Relaxed structures from a DFT study of an O vacancy near the interface of amorphous ZrO2 on amorphous Al2O3

They can include metastable forms and reference structures, such as a clean host or a free molecule. Learned potentials proposed many of the starting structures, and made any amorphous part.

A periodic cell (Al52O157Zr40), relaxed in r2SCAN:
249
Lattice="11 0 0 0 11 0 0 0 23.5601" pbc="T T T"
O 0.682 4.515 0.112
Zr 0.002 6.561 0.144
Al 3.249 7.146 0.051
Zr 4.609 2.302 0.423
Zr 1.087 9.463 0.382
O 9.592 3.096 0.495
O 3.701 5.425 0.523
O 2.292 0.15 0.573
O 7.055 7.236 0.572
Zr 8.1 1.802 0.816
Zr 4.437 10.004 0.991
O 10.074 8.287 1.068
Zr 8.02 8.913 1.087
O 1.66 7.539 1.215
O 4.348 7.807 1.373
O 8.55 10.946 1.438
O 7.427 4.97 1.621
O 0.822 1.935 1.658
O 6.264 9.822 1.747
Zr 5.314 5.841 1.875
O 4.312 1.139 1.992
O 4.991 3.731 1.986
Zr 10.952 3.802 2.135
O 10.212 5.863 2.11
O 0.812 9.727 2.416
O 6.93 1.674 2.577
O 3.363 9.924 2.692
Zr 2.085 0.62 2.775
O 1.589 4.311 3.007
Zr 10.616 7.985 3.077
O 8.434 8.938 3.149
Zr 2.917 7.99 3.207
O 3.876 6.209 3.336
Zr 8.225 5.313 3.44
O 6.589 6.654 3.439
Zr 7.292 10.804 3.401
Zr 5.124 2.479 3.596
O 9.451 3.556 3.567
O 1.253 6.977 3.85
O 3.251 1.679 4.117
O 8.947 0.623 4.317
O 6.929 3.926 4.332
O 9.342 6.916 4.41
O 0.956 0.706 4.46
Zr 2.53 5.088 4.544
O 6.082 9.595 4.549
O 4.334 4.045 4.652
Zr 7.408 7.962 4.93
Zr 8.334 2.471 5.038
O 10.942 8.907 4.956
O 6.4 1.46 5.088
O 3.367 8.465 5.102
Zr 10.403 10.766 5.542
O 1.76 3.455 5.592
O 7.456 5.986 5.822
O 8.579 9.418 5.809
Zr 2.289 1.439 5.991
Zr 5.648 4.909 6.03
Zr 10.781 7.142 6.138
O 4.09 0.376 6.194
O 10.122 1.942 6.248
O 1.519 5.972 6.208
O 10.123 5.149 6.317
Zr 4.647 9.404 6.274
O 4.102 6.082 6.487
O 6.421 8.334 6.742
O 1.266 10.85 6.78
O 7.929 3.28 6.857
O 4.787 3.267 7.098
Zr 5.685 1.402 7.215
Zr 0.722 4.141 7.194
O 7.726 0.767 7.46
O 0.999 8.103 7.518
Zr 8.423 5.198 7.587
Zr 7.734 9.703 7.63
O 9.881 10.535 7.613
O 9.361 7.261 7.735
Zr 2.779 6.967 7.806
O 1.608 2.357 7.854
O 6.368 5.134 8.012
O 5.709 10.457 8.02
Zr 9.417 1.71 8.12
O 3.669 8.785 8.053
O 10.053 3.735 8.505
Zr 0.679 9.899 8.456
O 1.541 5.4 8.592
O 6.021 2.235 9.078
Zr 4.999 4.019 9.072
O 10.883 0.896 9.519
O 4.109 5.971 9.455
O 8.406 9.309 9.515
O 8.562 5.582 9.614
Zr 2.152 1.733 9.751
Zr 4.295 10.39 9.762
O 2.085 10.475 9.795
O 3.192 3.579 9.948
Zr 9.466 7.446 9.922
O 8.605 2.302 10.059
O 0.04 8.73 10.092
O 2.302 7.396 10.213
O 5.808 8.611 10.218
Zr 2.145 5.31 10.536
Zr 9.671 4.122 10.627
O 6.029 0.108 10.687
O 0.793 3.751 10.683
Zr 6.777 1.95 10.925
O 5.864 3.903 10.979
Zr 4.494 7.302 10.991
O 3.67 1.058 11.082
O 10.643 6.077 11.114
Zr 7.282 9.593 11.212
Zr 10.256 0.774 11.472
O 3.645 9.125 11.452
O 8.465 7.847 11.618
Zr 1.574 8.937 11.558
O 1.287 1.418 11.768
O 8.228 0.467 11.927
O 10.157 2.673 12.19
O 8.296 4.45 12.174
O 3.303 5.972 12.19
O 6.187 6.553 12.168
Al 6.559 4.824 12.268
O 10.959 10.098 12.349
Al 0.89 3.127 12.371
Al 2.87 1.136 12.703
Al 10.803 6.275 12.893
O 6.602 2.184 12.965
O 1.169 7.444 13.002
Al 7.56 7.343 13.131
O 0.692 4.749 13.21
O 7.005 9.119 13.191
O 2.321 2.878 13.446
O 2.149 10.467 13.388
Al 8.191 1.384 13.611
O 4.328 0.627 13.702
O 9.139 6.327 13.697
Al 2.817 6.617 13.802
O 9.86 0.748 13.905
O 6.653 4.651 14.043
O 3.601 8.213 14.144
Al 0.389 10.704 14.098
Al 8.438 4.579 14.153
Al 5.656 1.563 14.317
Al 3.638 10.041 14.393
O 8.735 2.865 14.509
O 7.055 0.495 14.736
O 4.424 5.88 14.651
Al 1.597 4.081 14.803
O 6.809 7.318 14.903
Al 6.893 9.727 14.856
O 0.902 1.229 15.093
Al 10.29 2.139 15.151
O 1.992 5.837 15.222
Al 4.95 7.55 15.183
Al 5.426 4.616 15.298
O 5.228 9.506 15.445
O 10.867 9.659 15.42
O 5.253 2.805 15.539
O 10.914 3.837 15.513
O 8.264 9.19 15.829
O 3.153 10.858 15.907
O 8.464 5.222 15.969
O 2.476 3.216 16.133
Al 8.231 7.319 16.087
Al 2.262 1.374 16.189
O 10.008 7.088 16.38
O 9.682 1.226 16.538
Al 10.284 5.197 16.604
Al 9.352 10.427 16.56
Al 0.08 8.459 16.694
O 4.327 7.356 16.838
O 5.874 4.891 17.047
Al 2.308 6.266 16.971
Al 4.373 10.326 17.166
Al 5.529 2.412 17.319
O 1.653 7.927 17.326
O 5.335 0.739 17.518
O 7.272 2.859 17.519
Al 7.664 4.668 17.496
O 0.758 5.513 17.524
O 7.362 7.175 17.662
Al 8.526 1.664 17.762
O 10.356 9.683 17.832
O 8.037 10.985 17.809
O 2.499 1.566 17.906
Al 2.552 3.405 17.943
Al 5.617 7.632 17.991
O 9.608 4.39 18.108
O 3.215 5.184 18.068
O 5.535 9.35 18.188
O 2.972 10.091 18.349
O 4.425 3.171 18.576
Al 4.926 4.984 18.629
Al 2.145 8.673 18.86
Al 6.868 10.27 18.881
O 1.171 3.546 19.118
Al 0.167 5.047 19.196
O 7.616 5.126 19.236
O 9.123 2.076 19.337
Al 2.681 0.52 19.414
O 5.324 6.593 19.351
Al 10.692 10.38 19.431
Al 7.992 6.981 19.452
O 0.851 0.647 19.711
O 9.719 6.898 19.653
O 7.629 8.869 19.694
Al 8.814 3.86 19.777
O 0.704 9.002 19.849
O 1.122 6.259 20.133
O 3.067 7.924 20.129
O 6.686 0.442 20.275
Al 0.986 2.312 20.377
O 5.341 4.449 20.448
O 2.74 2.004 20.456
Al 3.967 3.222 20.561
Al 0.004 7.565 20.59
O 9.444 10.794 20.581
Al 8.247 1.293 20.725
O 10.261 4.268 20.728
O 3.743 10.643 20.724
Al 2.687 6.317 20.974
O 7.842 3.069 21.074
Al 5.7 6.098 21.181
O 7.246 6.974 21.177
O 2.966 4.533 21.319
Al 5.252 0.313 21.438
Al 7.218 8.714 21.402
Al 3.945 8.892 21.364
O 5.055 2.242 21.578
O 5.636 9.386 21.726
Al 6.364 3.484 21.839
O 4.299 6.967 21.925
O 0.408 2.402 22.078
O 0.02 8.079 22.298
Al 9.485 10.622 22.332
O 8.413 1.002 22.494
Al 10.308 3.857 22.53
O 6.347 5.09 22.605
O 1.913 6.354 22.614
O 8.363 9.287 22.615
O 9.364 5.504 22.944
O 3.062 8.943 23.004
Al 2.449 4.559 23.088
O 0.011 10.962 23.099
O 5.066 0.398 23.219
O 2.718 2.785 23.42
Al 1.232 1.534 23.486
O 6.56 2.728 23.498
Al 7.709 5.7 23.552

A periodic cell (Al52O157Zr40, charge +1, net moment 1 μB), relaxed in r2SCAN:
249
Lattice="11 0 0 0 11 0 0 0 23.5601" pbc="T T T"
O 0.705 4.504 0.128
Zr 0.024 6.553 0.145
Al 3.278 7.128 0.054
Zr 4.621 2.273 0.404
Zr 1.117 9.459 0.366
O 9.614 3.091 0.506
O 3.722 5.407 0.534
O 7.077 7.235 0.526
O 2.318 0.144 0.556
Zr 8.125 1.8 0.793
Zr 4.48 9.98 0.989
O 10.103 8.273 1.067
Zr 8.049 8.887 1.081
O 1.673 7.546 1.241
O 4.383 7.771 1.38
O 8.576 10.94 1.437
O 7.46 4.971 1.574
O 0.858 1.925 1.651
O 6.301 9.796 1.747
Zr 5.366 5.801 1.846
O 4.332 1.11 1.98
O 5.016 3.695 1.977
Zr 0.018 3.787 2.144
O 10.242 5.85 2.116
O 0.807 9.781 2.394
O 6.971 1.658 2.576
O 3.373 9.884 2.672
Zr 2.1 0.584 2.752
O 1.641 4.282 3.062
Zr 10.699 7.997 3.061
O 8.498 8.952 3.141
Zr 3.011 7.94 3.204
Zr 8.3 5.337 3.371
O 3.973 6.157 3.361
O 6.68 6.693 3.375
Zr 7.401 10.806 3.37
Zr 5.177 2.424 3.566
O 9.509 3.572 3.566
O 1.335 6.995 3.849
O 3.345 1.533 4.154
O 6.976 3.946 4.242
O 9.006 0.667 4.322
O 0.965 0.768 4.436
O 9.41 6.942 4.398
O 6.126 9.644 4.518
Zr 2.631 5.059 4.582
O 4.396 3.946 4.665
Zr 7.469 7.96 4.893
O 0.006 8.927 4.944
Zr 8.401 2.514 5.038
O 6.456 1.488 5.134
O 3.485 8.46 5.103
Zr 10.459 10.774 5.528
O 1.83 3.436 5.649
O 7.496 6.018 5.779
O 8.637 9.451 5.775
Zr 2.325 1.443 5.955
Zr 5.795 4.789 5.975
Zr 10.819 7.168 6.134
O 1.528 5.953 6.171
Zr 4.772 9.489 6.174
O 10.101 2.051 6.285
O 10.126 5.168 6.303
O 4.11 5.928 6.437
O 4.129 0.494 6.475
O 7.649 3.409 6.749
O 6.479 8.366 6.695
O 1.314 10.851 6.721
O 4.846 3.27 7.161
Zr 0.693 4.13 7.18
Zr 5.901 1.496 7.253
O 7.877 0.81 7.528
O 1.09 8.118 7.483
Zr 8.447 5.24 7.586
Zr 7.837 9.703 7.612
O 9.992 10.495 7.611
Zr 2.841 6.9 7.688
O 9.395 7.294 7.73
O 1.545 2.317 7.922
O 3.792 8.724 7.947
O 6.392 5.282 8.003
O 5.852 10.473 7.96
Zr 9.604 1.634 8.247
O 9.992 3.755 8.459
Zr 0.811 9.921 8.457
O 1.502 5.44 8.552
Zr 5.047 4.191 9.025
O 6.001 2.298 9.196
O 4.061 6.056 9.432
O 8.426 9.304 9.519
Zr 4.365 10.013 9.539
O 2.372 10.714 9.548
O 0.02 0.771 9.579
O 8.583 5.607 9.614
O 3.184 3.64 9.77
Zr 2.075 1.85 9.855
Zr 9.518 7.458 9.939
O 8.888 2.162 10.105
O 0.114 8.786 10.083
O 5.807 8.497 10.19
O 2.264 7.408 10.32
Zr 2.091 5.336 10.5
Zr 9.566 4.038 10.632
O 0.822 3.66 10.663
O 5.829 10.949 10.729
O 5.619 4.027 11.046
Zr 5.602 1.88 11.149
O 10.695 6.058 11.101
Zr 4.445 7.292 11.074
Zr 7.295 9.614 11.216
O 3.659 1.562 11.383
O 3.61 9.164 11.416
Zr 10.145 0.825 11.502
O 8.481 7.847 11.616
Zr 1.524 8.89 11.694
O 1.242 1.404 11.829
O 8.191 0.351 11.969
O 8.233 4.462 12.148
O 3.248 5.908 12.204
O 6.161 6.57 12.201
O 10.139 2.722 12.268
Al 6.51 4.838 12.277
O 10.92 10.085 12.344
Al 0.852 3.153 12.411
Al 2.736 1.202 12.909
Al 10.762 6.251 12.892
O 6.459 2.124 12.971
Al 7.55 7.34 13.127
O 1.12 7.434 13.069
O 0.674 4.763 13.224
O 6.973 9.097 13.178
O 2.105 10.447 13.414
O 2.234 2.891 13.541
Al 8.098 1.357 13.551
O 9.105 6.302 13.691
O 4.252 0.635 13.793
Al 2.804 6.549 13.834
O 9.809 0.755 13.871
O 6.611 4.635 14.043
O 3.573 8.178 14.108
Al 0.311 10.684 14.091
Al 8.392 4.56 14.156
Al 5.608 1.527 14.434
Al 3.589 10.005 14.426
O 8.64 2.833 14.482
O 7.021 0.467 14.738
O 4.393 5.87 14.668
Al 6.86 9.697 14.849
Al 1.533 4.062 14.858
O 6.782 7.311 14.908
O 0.851 1.197 15.089
Al 10.214 2.122 15.118
Al 4.927 7.543 15.186
Al 5.407 4.62 15.317
O 1.961 5.804 15.254
O 5.184 9.488 15.428
O 10.807 9.636 15.412
O 10.834 3.821 15.5
O 5.208 2.83 15.566
O 8.223 9.171 15.838
O 3.06 10.783 15.941
O 8.418 5.206 15.972
Al 8.198 7.304 16.096
Al 2.186 1.319 16.236
O 2.395 3.172 16.176
O 9.975 7.07 16.38
O 9.627 1.209 16.514
Al 10.232 5.179 16.612
Al 9.312 10.409 16.56
Al 0.048 8.444 16.692
O 4.325 7.368 16.847
Al 2.248 6.235 16.997
O 5.847 4.887 17.068
Al 4.34 10.299 17.174
Al 5.489 2.416 17.334
O 1.624 7.908 17.329
O 5.272 0.744 17.398
O 7.234 2.843 17.542
Al 7.636 4.65 17.512
O 0.705 5.49 17.538
O 7.351 7.157 17.68
Al 8.494 1.647 17.76
O 10.334 9.675 17.827
O 8.011 10.965 17.819
O 2.464 1.529 17.942
Al 2.519 3.372 17.97
Al 5.61 7.629 18.004
O 9.561 4.359 18.105
O 3.182 5.17 18.077
O 5.541 9.355 18.199
O 2.97 10.063 18.385
O 4.386 3.156 18.595
Al 4.892 4.979 18.639
Al 2.13 8.646 18.866
Al 6.899 10.212 18.914
O 1.142 3.532 19.134
Al 0.13 5.039 19.217
O 9.117 2.047 19.329
O 7.597 5.107 19.255
Al 2.664 0.49 19.449
O 5.308 6.585 19.364
Al 10.679 10.361 19.426
Al 7.995 6.941 19.463
O 0.836 0.618 19.744
O 9.728 6.838 19.652
O 7.648 8.819 19.72
Al 8.795 3.828 19.776
O 0.681 8.975 19.838
O 3.051 7.907 20.144
O 1.116 6.232 20.151
O 6.682 0.415 20.272
Al 0.969 2.292 20.384
O 5.328 4.429 20.448
O 2.722 1.985 20.477
Al 3.952 3.202 20.569
Al 10.998 7.541 20.592
O 9.427 10.765 20.572
Al 8.244 1.268 20.718
O 10.237 4.238 20.734
O 3.74 10.623 20.749
Al 2.683 6.301 20.983
O 7.82 3.035 21.061
Al 5.695 6.076 21.178
O 7.259 6.933 21.201
O 2.964 4.52 21.328
Al 5.258 0.286 21.438
Al 7.228 8.673 21.43
Al 3.952 8.868 21.367
O 5.045 2.22 21.584
O 5.645 9.357 21.724
Al 6.353 3.464 21.83
O 4.304 6.951 21.931
O 0.413 2.397 22.089
O 0.036 8.066 22.297
Al 9.504 10.606 22.321
O 8.437 0.99 22.488
Al 10.323 3.847 22.538
O 6.334 5.065 22.608
O 1.929 6.347 22.635
O 8.383 9.274 22.619
O 9.393 5.499 22.935
O 3.089 8.924 23.019
Al 2.467 4.545 23.096
O 0.034 10.949 23.081
O 5.104 0.373 23.219
O 2.735 2.774 23.419
Al 1.253 1.524 23.474
O 6.572 2.708 23.49
Al 7.724 5.704 23.494

A periodic cell (Al52O157Zr40, charge +1, net moment 1 μB), relaxed in r2SCAN:
249
Lattice="11 0 0 0 11 0 0 0 23.5601" pbc="T T T"
Al 3.248 7.144 0.049
O 0.682 4.515 0.112
Zr 0.002 6.56 0.141
Zr 4.609 2.309 0.409
Zr 1.09 9.46 0.367
O 9.595 3.098 0.495
O 3.699 5.427 0.527
O 2.297 0.149 0.561
O 7.044 7.24 0.572
Zr 8.102 1.808 0.807
Zr 4.441 10.002 0.974
O 10.071 8.284 1.074
Zr 8.021 8.911 1.09
O 1.655 7.54 1.223
O 4.347 7.806 1.372
O 8.54 10.949 1.45
O 0.829 1.933 1.647
O 7.434 4.981 1.605
O 6.26 9.816 1.752
Zr 5.322 5.851 1.86
O 4.307 1.156 1.985
O 4.998 3.743 1.981
Zr 10.966 3.796 2.123
O 10.218 5.861 2.114
O 0.824 9.732 2.41
O 6.935 1.689 2.584
O 3.375 9.927 2.68
Zr 2.085 0.609 2.75
O 1.607 4.304 3.003
Zr 10.635 7.982 3.071
Zr 2.934 7.999 3.204
O 8.432 8.948 3.16
O 3.893 6.22 3.347
Zr 8.243 5.326 3.409
O 6.603 6.661 3.441
Zr 7.295 10.813 3.382
Zr 5.126 2.492 3.577
O 9.465 3.562 3.56
O 1.275 6.976 3.857
O 3.277 1.629 4.13
O 8.931 0.628 4.343
O 6.95 3.95 4.332
O 0.93 0.726 4.425
O 9.352 6.921 4.407
Zr 2.533 5.101 4.532
O 6.094 9.643 4.581
O 4.336 4.044 4.652
Zr 7.408 7.972 4.926
O 10.96 8.908 4.948
Zr 8.359 2.495 5.028
O 6.396 1.5 5.098
O 3.391 8.507 5.104
Zr 10.402 10.756 5.535
O 1.753 3.458 5.586
O 7.457 6.016 5.847
O 8.61 9.385 5.834
Zr 2.249 1.451 5.936
Zr 5.657 4.923 6.018
Zr 10.783 7.143 6.135
O 1.52 5.971 6.214
O 10.141 1.97 6.251
O 10.126 5.146 6.32
Zr 4.648 9.431 6.302
O 4.053 0.451 6.365
O 4.106 6.084 6.494
O 1.25 10.846 6.739
O 6.409 8.356 6.751
O 7.907 3.275 6.866
O 4.811 3.284 7.101
Zr 5.755 1.44 7.157
Zr 0.729 4.138 7.193
O 7.744 0.771 7.434
O 1.011 8.111 7.52
Zr 8.427 5.208 7.589
Zr 7.739 9.706 7.632
O 9.889 10.555 7.622
O 9.383 7.258 7.748
Zr 2.781 6.962 7.808
O 1.659 2.341 7.864
O 6.379 5.149 8.017
O 5.723 10.5 8.028
Zr 9.423 1.72 8.116
O 3.692 8.78 8.07
Zr 0.692 9.913 8.437
O 10.075 3.731 8.507
O 1.549 5.394 8.598
O 5.859 2.161 9.098
Zr 5.007 4.048 9.063
O 10.864 0.924 9.549
O 4.109 5.987 9.461
O 8.403 9.298 9.515
O 8.575 5.588 9.615
O 2.14 10.581 9.663
Zr 2.075 1.788 9.819
Zr 4.304 10.359 9.79
O 3.201 3.593 9.936
Zr 9.491 7.445 9.921
O 8.518 2.355 9.994
O 0.055 8.772 10.109
O 2.285 7.385 10.238
O 5.777 8.63 10.221
Zr 2.13 5.297 10.548
Zr 9.657 4.101 10.619
O 5.991 0.092 10.748
O 0.823 3.674 10.676
Zr 6.741 1.947 10.913
O 5.882 3.915 10.953
Zr 4.48 7.294 11
O 3.629 1.084 11.073
O 10.681 6.049 11.098
Zr 7.28 9.583 11.214
O 3.609 9.144 11.421
Zr 10.25 0.711 11.499
O 8.476 7.836 11.609
Zr 1.549 8.887 11.615
O 1.255 1.375 11.812
O 8.22 0.468 11.897
O 10.124 2.643 12.148
O 8.305 4.46 12.163
O 3.303 5.957 12.192
O 6.187 6.559 12.155
Al 6.569 4.829 12.256
Al 0.856 3.096 12.392
O 10.948 10.05 12.39
Al 2.863 1.126 12.72
O 6.599 2.189 12.948
Al 10.794 6.246 12.89
O 1.163 7.417 13.013
Al 7.569 7.336 13.132
O 0.67 4.719 13.202
O 7.025 9.115 13.187
O 2.306 2.861 13.446
O 2.148 10.449 13.396
Al 8.193 1.395 13.595
O 4.328 0.622 13.696
O 9.143 6.319 13.691
Al 2.852 6.587 13.82
O 9.866 0.749 13.884
O 6.656 4.654 14.029
O 3.614 8.203 14.116
Al 0.39 10.696 14.124
Al 8.437 4.581 14.159
Al 5.656 1.564 14.31
Al 3.646 10.032 14.398
O 8.741 2.866 14.495
O 4.434 5.881 14.649
O 7.06 0.499 14.714
Al 1.595 4.062 14.812
O 6.818 7.31 14.896
Al 6.899 9.735 14.85
O 0.895 1.22 15.105
Al 10.285 2.134 15.161
O 1.994 5.817 15.218
Al 4.965 7.556 15.18
Al 5.437 4.617 15.295
O 5.232 9.502 15.427
O 10.859 9.652 15.433
O 5.257 2.811 15.525
O 10.913 3.828 15.518
O 8.258 9.189 15.831
O 3.149 10.845 15.907
O 8.461 5.215 15.966
O 2.479 3.202 16.134
Al 8.228 7.322 16.094
Al 2.261 1.361 16.2
O 10.003 7.083 16.379
O 9.664 1.217 16.533
Al 10.278 5.192 16.606
Al 9.344 10.418 16.575
Al 0.075 8.451 16.706
O 4.337 7.363 16.83
O 5.875 4.889 17.044
Al 2.299 6.257 16.973
Al 4.369 10.328 17.173
Al 5.525 2.417 17.31
O 1.654 7.922 17.324
O 5.327 0.745 17.488
O 7.269 2.857 17.515
Al 7.665 4.664 17.499
O 0.752 5.511 17.523
O 7.362 7.174 17.665
Al 8.516 1.658 17.765
O 10.349 9.674 17.842
O 8.032 10.978 17.818
O 2.497 1.56 17.914
Al 2.554 3.398 17.945
Al 5.618 7.636 17.993
O 9.602 4.387 18.107
O 3.215 5.183 18.062
O 5.537 9.355 18.189
O 2.972 10.088 18.354
O 4.422 3.17 18.574
Al 4.926 4.984 18.626
Al 2.146 8.669 18.86
Al 6.874 10.258 18.895
O 1.172 3.546 19.116
Al 0.166 5.046 19.198
O 7.614 5.123 19.239
O 9.119 2.074 19.336
Al 2.678 0.516 19.422
O 5.325 6.593 19.352
Al 10.693 10.377 19.436
Al 7.99 6.974 19.46
O 0.849 0.644 19.716
O 9.718 6.896 19.657
O 7.622 8.855 19.707
Al 8.814 3.857 19.778
O 0.708 9 19.852
O 1.121 6.259 20.133
O 3.07 7.92 20.127
O 6.685 0.439 20.278
Al 0.985 2.312 20.374
O 5.342 4.446 20.444
O 2.738 2.003 20.461
Al 3.966 3.222 20.559
Al 0.004 7.565 20.59
O 9.44 10.789 20.581
Al 8.247 1.291 20.726
O 10.261 4.268 20.725
O 3.745 10.64 20.728
Al 2.686 6.317 20.972
O 7.848 3.069 21.082
Al 5.693 6.095 21.18
O 7.247 6.963 21.194
O 2.968 4.535 21.318
Al 5.253 0.312 21.438
Al 7.214 8.704 21.416
Al 3.946 8.888 21.362
O 5.054 2.243 21.58
O 5.634 9.383 21.74
Al 6.363 3.486 21.834
O 4.296 6.967 21.928
O 0.405 2.402 22.075
O 0.024 8.084 22.302
Al 9.486 10.617 22.329
O 8.414 0.997 22.497
Al 10.306 3.856 22.525
O 6.331 5.087 22.61
O 1.911 6.355 22.615
O 8.364 9.283 22.623
O 9.365 5.508 22.941
O 3.059 8.94 23.003
Al 2.45 4.56 23.085
O 0.01 10.961 23.099
O 5.076 0.404 23.22
O 2.717 2.787 23.414
Al 1.234 1.533 23.472
O 6.563 2.732 23.498
Al 7.704 5.712 23.529

A periodic cell (Al52O157Zr40, charge +2), relaxed in r2SCAN:
249
Lattice="11 0 0 0 11 0 0 0 23.5601" pbc="T T T"
O 0.684 4.516 0.116
Zr 0.001 6.562 0.139
Al 3.245 7.145 0.051
Zr 4.612 2.315 0.401
Zr 1.094 9.462 0.364
O 9.601 3.101 0.501
O 3.697 5.433 0.536
O 2.307 0.148 0.558
O 7.032 7.248 0.569
Zr 8.106 1.813 0.801
Zr 4.442 10.003 0.967
O 10.069 8.284 1.084
Zr 8.02 8.913 1.101
O 1.649 7.545 1.232
O 4.346 7.811 1.374
O 8.533 10.952 1.459
O 0.841 1.934 1.637
O 7.444 4.995 1.582
Zr 5.335 5.858 1.845
O 6.255 9.817 1.765
O 4.298 1.177 1.986
O 5.011 3.756 1.974
Zr 10.988 3.788 2.117
O 10.223 5.859 2.12
O 0.836 9.745 2.412
O 6.941 1.706 2.584
Zr 2.097 0.613 2.742
O 3.392 9.935 2.686
O 1.628 4.301 3.007
Zr 10.668 7.978 3.065
Zr 2.962 8.009 3.209
O 8.43 8.964 3.173
Zr 8.275 5.342 3.364
O 3.922 6.233 3.358
O 6.629 6.665 3.444
Zr 7.295 10.827 3.375
Zr 5.136 2.507 3.563
O 9.483 3.573 3.555
O 1.31 6.978 3.85
O 3.314 1.599 4.158
O 8.924 0.646 4.35
O 6.973 3.979 4.328
O 0.92 0.786 4.392
O 9.369 6.932 4.408
Zr 2.543 5.123 4.525
O 4.347 4.052 4.648
O 6.104 9.668 4.61
Zr 7.42 7.98 4.918
O 10.988 8.916 4.939
Zr 8.374 2.522 5.013
O 6.406 1.52 5.095
O 3.418 8.517 5.128
Zr 10.421 10.77 5.501
O 1.762 3.485 5.596
O 8.646 9.371 5.845
Zr 2.255 1.48 5.917
O 7.46 6.049 5.886
Zr 5.679 4.929 6.002
O 10.146 2.004 6.249
O 1.509 6.004 6.219
Zr 10.771 7.188 6.155
O 10.118 5.186 6.347
Zr 4.673 9.445 6.318
O 4.059 0.498 6.48
O 4.102 6.063 6.504
O 1.251 10.857 6.653
O 6.426 8.372 6.761
O 7.892 3.281 6.869
Zr 5.8 1.461 7.131
O 4.858 3.302 7.089
Zr 0.725 4.17 7.187
O 7.756 0.762 7.461
O 1.02 8.151 7.55
Zr 8.421 5.23 7.603
Zr 7.78 9.69 7.633
O 9.936 10.579 7.608
Zr 2.785 6.959 7.791
O 9.387 7.315 7.773
O 1.685 2.375 7.88
O 6.383 5.158 8.042
Zr 9.434 1.733 8.105
O 3.732 8.747 8.095
O 5.741 10.501 8.055
Zr 0.763 9.995 8.405
O 10.089 3.731 8.512
O 1.541 5.414 8.612
Zr 4.986 4.078 9.046
O 5.616 2.076 9.126
O 2.391 10.898 9.207
O 4.089 6.013 9.471
O 8.438 9.315 9.533
O 10.873 0.939 9.565
O 8.628 5.638 9.618
Zr 4.344 10.316 9.776
Zr 2.019 1.897 9.856
O 8.408 2.426 9.905
O 3.17 3.626 9.937
Zr 9.566 7.482 9.924
O 5.746 8.626 10.239
O 0.135 8.932 10.158
O 2.243 7.373 10.331
Zr 9.622 4.075 10.607
Zr 2.07 5.311 10.581
O 0.8 3.635 10.698
O 5.961 0.064 10.793
Zr 6.689 1.94 10.872
O 5.886 3.925 10.911
O 3.582 1.111 11.031
Zr 4.441 7.284 11.017
O 10.739 6.057 11.105
Zr 7.283 9.565 11.212
O 3.543 9.196 11.336
Zr 10.26 0.586 11.509
O 8.502 7.82 11.591
O 8.223 0.454 11.842
O 1.222 1.311 11.816
Zr 1.523 8.813 11.766
O 10.059 2.557 12.077
O 8.307 4.471 12.144
O 6.181 6.559 12.137
Al 6.568 4.827 12.234
O 3.296 5.916 12.208
Al 0.778 3.036 12.413
O 10.926 9.963 12.496
Al 2.853 1.113 12.71
O 6.602 2.193 12.899
Al 10.77 6.196 12.913
O 1.149 7.342 13.101
Al 7.578 7.321 13.123
O 0.592 4.65 13.22
O 7.059 9.103 13.177
O 2.259 2.821 13.433
O 2.148 10.426 13.404
Al 8.213 1.413 13.542
O 4.326 0.622 13.671
O 9.128 6.304 13.689
O 9.877 0.745 13.867
Al 2.881 6.538 13.851
O 6.648 4.644 14.006
O 3.63 8.187 14.051
Al 8.423 4.579 14.168
Al 0.383 10.684 14.177
Al 5.664 1.567 14.28
Al 3.666 10.026 14.395
O 8.754 2.866 14.466
O 7.074 0.508 14.66
O 4.444 5.88 14.651
Al 1.578 4.017 14.827
Al 6.913 9.749 14.831
O 6.826 7.29 14.88
O 0.884 1.2 15.134
Al 10.271 2.119 15.182
O 1.999 5.767 15.222
Al 4.984 7.562 15.163
Al 5.446 4.613 15.292
O 5.242 9.495 15.377
O 5.267 2.81 15.498
O 10.846 9.642 15.47
O 10.909 3.797 15.555
O 8.244 9.185 15.832
O 3.147 10.821 15.902
O 8.451 5.194 15.964
O 2.489 3.171 16.133
Al 8.217 7.32 16.096
Al 2.262 1.336 16.216
O 9.989 7.067 16.377
O 9.633 1.196 16.531
Al 10.262 5.175 16.617
Al 9.328 10.398 16.599
Al 0.058 8.431 16.733
O 4.351 7.383 16.81
O 5.87 4.879 17.041
Al 2.273 6.235 16.977
Al 4.357 10.327 17.188
Al 5.517 2.42 17.293
O 1.65 7.907 17.325
O 5.311 0.75 17.446
O 7.26 2.849 17.513
Al 7.659 4.654 17.506
O 0.732 5.506 17.53
O 7.359 7.167 17.667
Al 8.496 1.643 17.773
O 8.018 10.963 17.831
O 2.491 1.543 17.925
Al 2.557 3.382 17.949
O 10.326 9.649 17.867
Al 5.617 7.637 17.99
O 9.586 4.376 18.112
O 3.21 5.177 18.054
O 5.538 9.359 18.187
O 2.964 10.081 18.361
O 4.415 3.164 18.567
Al 4.92 4.979 18.625
Al 2.144 8.656 18.862
Al 6.878 10.236 18.917
O 1.17 3.541 19.114
Al 0.159 5.04 19.208
O 7.604 5.115 19.245
O 9.111 2.062 19.338
O 5.323 6.591 19.349
Al 2.67 0.506 19.437
Al 10.69 10.367 19.449
Al 7.985 6.96 19.468
O 0.842 0.638 19.727
O 9.714 6.883 19.66
O 7.612 8.832 19.725
Al 8.808 3.847 19.78
O 0.709 8.991 19.857
O 1.117 6.254 20.138
O 3.072 7.913 20.127
O 6.681 0.43 20.284
Al 0.978 2.309 20.375
O 5.335 4.441 20.439
O 2.732 1.999 20.467
Al 3.959 3.218 20.563
Al 10.998 7.559 20.593
O 9.431 10.776 20.586
Al 8.244 1.283 20.731
O 10.258 4.257 20.725
O 3.744 10.634 20.734
Al 2.682 6.316 20.975
O 7.845 3.062 21.085
Al 5.682 6.089 21.177
O 7.248 6.945 21.216
O 2.966 4.535 21.322
Al 5.252 0.308 21.444
Al 7.209 8.688 21.438
Al 3.945 8.882 21.364
O 5.05 2.241 21.584
Al 6.359 3.483 21.83
O 5.63 9.377 21.755
O 4.293 6.966 21.931
O 0.405 2.403 22.077
O 0.018 8.085 22.305
Al 9.487 10.61 22.334
O 8.418 0.993 22.502
Al 10.308 3.855 22.526
O 6.31 5.081 22.613
O 1.908 6.358 22.62
O 8.363 9.279 22.636
O 9.367 5.511 22.936
O 3.056 8.938 23.005
Al 2.451 4.562 23.088
O 0.013 10.961 23.1
O 5.085 0.407 23.226
O 2.721 2.79 23.412
Al 1.243 1.532 23.463
O 6.568 2.732 23.495
Al 7.697 5.73 23.494
